Calculated properties

crystal & system & method & remark & electronic energy difference E(doublet) − E(quartet) [eV] \\
\hline
gaseous MoCl3(NH2)⁻ & quartet, anion of: amidotrichloromolybdenum & r²SCAN-D4//ωB97X-D3(BJ) & the doublet is spin-contaminated, so the true gap may differ much & 0.61 \\
gaseous MoCp(NH2)⁺ & quartet, cation of: amido(cyclopentadienyl)molybdenum & B2GP-PLYP-D3(BJ)//ωB97X-D3(BJ) & the doublet is spin-contaminated, so the true gap may differ much & 0.46 \\
gaseous TiHCl⁻ & quartet, anion of: chlorohydridotitanium & B2GP-PLYP-D3(BJ)//ωB97X-D3(BJ) & a ground state's spin is unsure & 0.03 \\
gaseous MoMeF3⁻ & quartet, anion of: trifluoro(methyl)molybdenum & PBE0-D3(BJ)//ωB97X-D3(BJ) & - & 0.37 \\
gaseous ReCl3⁺ & quartet, cation of: rhenium trichloride & ωB97M-V//ωB97X-D3(BJ) & the doublet is spin-contaminated, so the true gap may differ much & 0.49 \\
gaseous WF2(OH) & name: difluoro(hydroxo)tungsten & r²SCAN-D4//ωB97X-D3(BJ) & a ground state's spin is unsure & 0.08 \\
gaseous NiF(OH)⁺ & quartet, cation of: fluoro(hydroxo)nickel & PBE0-D3(BJ)//ωB97X-D3(BJ) & the doublet is spin-contaminated, so the true gap may differ much & 0.36 \\
gaseous WClBr2 & name: dibromochlorotungsten & r²SCAN-D4//ωB97X-D3(BJ) & the doublet is spin-contaminated, so the true gap may differ much & 0.43 \\